Computed values

Within PET-MAD-S 1.6 (machine-learned potential), Mg-site Al in MgNiP in P4/nmm (1 out of 16) is found to have a substitution energy E_sub of 0.63 eV.